formula, symmetry, case, method, remark, result
bare W(110), -, "inhibitor layer of 1-hexyne (bound by BuCCH → C6H9* + ½ H2), 1.48 nm² cell", r2SCAN+rVV10, this method missed its lab check on layers' densities and losses, reaction energy per added molecule from 4 to 4.7 per nm² -3.43 eV
"a-InGaZnO4 (low density, 4.75 g/cc)", -, "Ga atom (bonded to 4 O; 3.14 Å from the defect) at interstitial H (charge -1; as a hydroxyl; nearest metals Zn at 2.6 Å, Zn at 2.6 Å, In at 2.7 Å, Ga at 2.8 Å and Ga at 3.1 Å)", r2SCAN, "such values missed their lab check; a learned potential made the glass; metals trap two of the electrons, and in HSE06 such forms are almost never as stable as charge +1", ⁷¹Ga QCC (C_Q) -15.4 MHz; EFG asymmetry parameter η 0.78
CsCl-type RuAl(110) carrying a lone Al adsorbate in every surface cell, -, in-plane cell area 101 Å², LAK + Boltzmann transport, the same calculation in r2SCAN missed its lab check on pure metals, "fraction of drift momentum lost in surface scattering, 1 - p (0 if specular) 0.538; one surface's contribution to (ρ − ρ0)d in a thick film, averaged over all current directions 5.89 μΩ cm nm; (ρ_film − ρ0)·t/2 for a thick film with two identical surfaces, j ∥ [001] 1.96 μΩ cm nm; (ρ_film − ρ0)·t/2 for a thick film with two identical surfaces, j ∥ [1-10] 9.82 μΩ cm nm; cross section for diffuse scattering per defect 13.1 Å²; Δ(ρt) relative to the clean surface, per defect per nm² 1.43 μΩ cm nm"
bare (111) surface of Cu2O, -, "ordered monolayer of the thiol C4H10S (R-SH → RS* + H*, R = butyl, H* on a surface anion)", r2SCAN+rVV10 on rev-vdW-DF2 geometries, "this kind of calculation missed its lab check; a non-stoichiometric surface may be more stable; at one density or more, the molecules pull a cation off the surface, and may etch it; at one density or more, includes a rearrangement of the surface", "optimal packing density in terms of energy per molecule, comparing 3.23 and 4.84 3.23 molecules/nm²"
aqueous reaction H8F2O5Si5 (SMILES F[Si]1(F)O[SiH2]O[SiH2]O[SiH2]O[SiH2]O1) + H3PO4 → SiF2(OP(O)(OH)2)(OSiH2OSiH2OSiH2OSiH2OH), -, "1 M undissociated species in pure water, implicit solvent only", LC-ωPBE-D3(BJ)/SMD//B3LYP-D4, checked against only a few measurements, ΔG at 25 °C 34.7 kJ mol⁻¹
pair of neutral I and Cs atoms in vacuum, -, "state: lowest found, energy reference: free atoms", scalar-relativistic LDA, not checked against measurements, interatomic potential energy U(r) at r = 2.4 Å -0.318 eV; interatomic potential energy U(r) at r = 2.6 Å -2.336 eV; interatomic potential energy U(r) at r = 2.8 Å -3.364 eV
gaseous tetraethyltin (SnEt4), -, "Sn atom (bonded to 4 C), free molecule", r2SCAN+rVV10, -, internuclear distance of the tin-carbon bond 2.17 Å
BF3 adsorbed on bare α-Al2O3(0001), -, "coverage 0.73 per nm², intact", rev-vdW-DF2//r2SCAN+rVV10, "not checked against measurements; partly dissociated, with a bond stretched by over 18%", "adsorption energy, defined as E(adsorbate/surface) − E(surface) − E(free adsorbate) -1.55 eV"
gas-phase dissociative electron attachment e⁻ + GeH2(SMe2) → GeH2⁻ + Me2S, -, -, r2SCAN-D4//ωB97X-D3(BJ), not checked against measurements, thermochemical threshold at 0 K -0.14 eV
gas-phase reaction Al(CH3)3 + Si(OH)3(Si(OH)3) → Al(Si(OH)3)(CH3)2 + Si(OH)3(CH3), -, "second reactant: a molecular model of an oxygen vacancy, which is an Si-Si bond; surface modeled: silica", ωB97M-V//ωB97X-D3(BJ), "not checked against measurements; another of the model's groups binds in the highest saddle, which may lie too low", enthalpy of the singlet transition state for step 1 of 2 relative to the separated reactants at 298 K 21.4 kJ mol⁻¹
V_O in a-In-Ga-Zn-O (In:Ga:Zn = 2:1:2), -, 161-atom model no. 3, DD-PBE0, a learned potential made the glass; not checked against measurements, "long-range diffusion barrier relative to the most stable site, q = +2 1.36 eV"
Mo(110) at a terrace loading of 0.9 F/nm², -, "etch step *MoOF + *F → MoOF2(g) (the Mo is an adatom, and takes F from the terrace), 1.12 nm² slab cell", rev-vdW-DF2//r2SCAN+rVV10, not checked against measurements, "ΔEr for forming the adsorbed products, before they desorb 0.46 eV"
one Br atom replacing one Si atom 3.1 Å under the Si-terminated (111) face of TiSi2 in the C54 structure, -, axis convention a < b < c, r2SCAN+rVV10 on rescaled rev-vdW-DF2 geometries, the same calculation in rev-vdW-DF2 missed its lab check on pure metals; the clean surface is partly reconstructed, "Br-for-Si substitutional energy with μ(Br) = E(HBr, gas) − ½E(H2, gas) and μ(Si) = E(solid Si) per atom 2.34 eV; energy change on moving the impurity to this site from an equivalent site 4.4 Å below the surface -0.01 eV"
interstitial H in the near-interface region of the Al2O3/GaN(0001) system, -, "N-face (000-1) GaN/Al2O3 interface 2, 5.1 Å on the GaN side, bonded to 1 N in charge state +1, to 3 Ga in charge state -1", HSE06, one site in one model; one charge is only metastable; this method missed its lab check, thermodynamic charge-state transition energy (+1/0) from the valence band top of GaN 3.79 eV; E_CBM(GaN) − ε(+1/0) -0.58 eV; thermodynamic transition level ε(+1/0) relative to the valence band maximum of amorphous Al2O3 5.28 eV; trap level (+1/0) below EC of a-Al2O3 0.16 eV
bare TiN(100) slab, -, "reaction BuNH2 → C4H10N* + H* (by C-H scission, on the surface's metal atoms; BuNH2 = butylamine), surface cell area 1.16 nm², p = 10 Pa", transition-state theory on rev-vdW-DF2//r2SCAN+rVV10, this method missed its lab check on sticking probabilities; assumes that the H is carried off, "lg(r_net / s⁻¹) per site, competing pathways excluded, T = 150 °C -7.5; lg(r_net / s⁻¹) per site, competing pathways excluded, T = 250 °C -6.2; lg(r_net / s⁻¹) per site, competing pathways excluded, T = 350 °C -5.4; lg(r_net / s⁻¹) per site, competing pathways excluded, T = 450 °C -4.8"
adsorbed HCOOH on Ru(0001) with preadsorbed O at 11.8 atoms/nm², -, slab cell with a surface area of 1.02 nm², optB88-vdW//rev-vdW-DF2, the same calculation in rev-vdW-DF2 missed its lab check on clean surfaces, energy of adsorption (negative = exothermic) -0.70 eV; ΔE_ads relative to the clean surface (positive = weaker adsorption) 0.16 eV
amorphous SiO2 with 4.1 OH per 100 Å² of surface, -, "RuO4 adsorbed on a full inhibitor layer of (dimethylamino)trimethylsilane (bound by SiMe3(NMe2) + H* → SiC3H9* + C2H7N; 2.8 per nm²), less one molecule per cell,, in-plane cell area 1.45 nm²", rev-vdW-DF2//r2SCAN+rVV10, not checked against measurements; one patch of a glass that a learned potential made; the slab has a lower form, energy change on adsorption of the intact molecule (negative if bound) -0.37 eV
AlF2(ads) on Al3Ta(110) with Al termination, -, -, rev-vdW-DF2, this method missed its lab check, formation energy E_f with respect to solid aluminum and gaseous HF and H2 -3.61 eV
pre-reactive complex for gas-phase ligand exchange between WF6 and AlCl3 to form WClF5 and AlCl2F, -, total electron spin 0, ωB97X-D3(BJ), -, W-F bond length (bond that breaks during the reaction) 1.93 Å; Mayer bond order for the tungsten–fluorine bond that undergoes cleavage in the reaction 0.69; Al-Cl bond length (bond that breaks during the reaction) 2.09 Å; Mayer bond order for the aluminum–chlorine bond that undergoes cleavage in the reaction 1.17; W-Cl internuclear distance for the bond formed in going from reactants to products 4.10 Å; W–Cl Mayer BO (bond made in the reaction) 0.03
amorphous SiBCN with 8% H (modelled as Si28B24N54C8H10), -, "one N2 molecule, at one cell's bottleneck, in a ring of 3 Si, 4 B, 1 C and 6 N atoms, centred 1.4 Å from the nearest atom of the undisturbed glass, closest contact N to H 1.91 Å", PBE0-D3(BJ) on r2SCAN+rVV10 geometries, "not checked against measurements; the glass is a bond-switching model; for the intact gas, which may also react with the glass", "overall permeation barrier along the optimal minimum-energy path (MEP) through the glass, referenced to the isolated gas species 1.92 eV; diffusion energy barrier ΔE_diff (top of the easiest pathway through the glass, with the lowest-energy site as zero) 2.29 eV"
a-HfSiO4, -, "reaction Si-O + H2O → Si-OH + H-O of one molecule with one Si-O bond, attack on Si bonded to 4 O, cleaving one typical 1.62 Å bond to O that bridges 2 Si at 140°", PBE0-D3(BJ) on r2SCAN+rVV10 geometries, "barely checked against measurements; a learned potential made the glass; probably about 0.2 eV too low, to judge by coupled cluster on molecules; the search is unsure in glasses with a metal; the highest of 2 saddles", barrier height ΔE‡ relative to the infinitely separated molecule and glass 1.54 eV
zinc-blende SiGe, F-43m, "vacancy of Ge next to a vacancy of Si, an ordered alloy, charge +1, spin 1/2, about Cs symmetry, nucleus: Si with 4 Ge at 2.40 Å, 11.74 Å from the atom with the most spin", PBEsol on HSE06 geometries, -, integrated spin magnetization in the atom's Voronoi volume 0.009 electrons
pair of neutral Y and Os atoms in vacuum, -, "lowest-energy state found, zero impact parameter, as a function of c.m. collision energy", scalar-relativistic CCSD(T), "not checked against measurements; lacks spin-orbit coupling, which matters here", turning-point distance for a collision energy of 1 eV 1.734 Å; turning-point distance for a collision energy of 3 eV 1.677 Å; turning-point distance for a collision energy of 10 eV 1.556 Å; turning-point distance for a collision energy of 30 eV 1.390 Å; turning-point distance for a collision energy of 100 eV 1.163 Å
gas-phase dissociative ionization e⁻ + Si(NMe2)2(OEt) → Si(NMe2)(OEt) + NMe2⁺ + 2 e⁻, -, -, ωB97M-V//ωB97X-D3(BJ), "not checked against measurements; a ground state's spin is unsure; the ion is taken intact, though it has a lower isomer", thermochemical threshold at 0 K 10.55 eV
"cubic AlN (110) slab model (rock salt, Fm-3m, 12 cation layers, no substrate)", -, before adsorption, r2SCAN+rVV10, not checked against measurements, "surface stress fxx (x along the 2.85 Å cell edge, tensile > 0) -8.62 N/m; tension-positive surface stress at right angles to the cell's 2.85 Å side 10.98 N/m; magnitude of the surface shear stress along the 2.85 Å cell edge 0.01 N/m"
product complex of the gas-phase reaction RuCp2 + SiCl(OSiH3)3 → RuCpCl + Si(OSiH3)3(cyclo[CHCHCHCHCH]), -, singlet; second reactant: a molecular model of a chloride; surface modeled: silica, PW6B95-D3(BJ)//ωB97X-D3(BJ), not checked against measurements, enthalpy relative to the separated reactants at 298 K 124.8 kJ mol⁻¹
CH2C(C)NH2 adsorbed on Mo/N-terminated β-Mo2N(001), -, -, RPBE//rev-vdW-DF2, the same calculation in rev-vdW-DF2 missed its lab check; the program warned about an electronic state, "formation energy referenced to gas-phase CH4, NH3 and H2 3.45 eV"
SiF4 on the clean rutile SnO2(110) surface, -, "non-dissociative adsorption, θ = 0.78 nm⁻²", r2SCAN+rVV10, "at best metastable, as a reacted form is lower in r2SCAN+rVV10", "E_def,surf 0.42 eV; molecular deformation energy on adsorption 2.15 eV; adsorbate-slab interaction energy, excluding deformation energies -3.55 eV; nonlocal dispersion contribution to the adsorption energy -0.29 eV; adsorption ΔZPE 0.02 eV; highest harmonic vibrational frequency of the adsorbate 986 cm⁻¹"
amorphous HfO2 with 6.7 OH per 100 Å² of surface, -, "reaction Si(nBu)(OH)3 → C4H11O3Si* + H* (by O-H scission; Si(nBu)(OH)3 = butyltrihydroxysilane), surface cell area 1.19 nm², p = 10 Pa", transition-state theory on rev-vdW-DF2//r2SCAN+rVV10, this method missed its lab check on sticking probabilities; one patch of a glass that a learned potential made; other bonds change too, "log k (base 10, k in s⁻¹) for the surface reaction from the adsorbed state at 250 °C 11.3"
Si2N2O, Cmc21, "interstitial H, net spin 1 μB at charge 0 and 0 μB at charge -1", HSE06 + one-dimensional multiphonon theory, "one charge is never the lowest (negative U); one vibration describes it poorly; depends on where the coupling is taken; such values missed their lab check badly, and real capture can be far faster", "electron-capture cross section of the 0 charge state at 300 K, direct multiphonon process 4.5e-16 cm²; electron-capture cross section of the 0 charge state at 150 K, direct multiphonon process 5.4e-16 cm²; electron-capture cross section of the 0 charge state at 450 K, direct multiphonon process 5e-16 cm²; direct multiphonon electron capture coefficient at 300 K for the defect in charge state 0 7.7e-09 cm³/s; apparent activation energy for thermally activated electron capture, from σn(T) near 300 K, capture at charge 0 0.00 eV"
amorphous In-Ga oxide (In:Ga = 3:1), -, "In atom (bonded to 6 O; 3.92 Å from the defect) at interstitial H (charge +1; as a hydroxyl; nearest metals In at 2.6 Å, In at 2.7 Å, In at 2.8 Å, Ga at 2.9 Å and In at 3.5 Å)", r2SCAN, "such values missed their lab check, which had only other elements; a learned potential made the glass; the sign means little, as η is near 1", QCC C_Q for In-115 166 MHz; EFG asymmetry parameter η 0.90
one CO2 molecule on free-standing monolayer h-BN with a triangular nine-atom hole (six B and three N) whose 9 rim atoms each carry one H, -, physisorbed configuration, HSE06-D3(BJ) on r2SCAN+rVV10 geometries, -, calculated Γ-point band gap (96-atom sheet supercell) 5.22 eV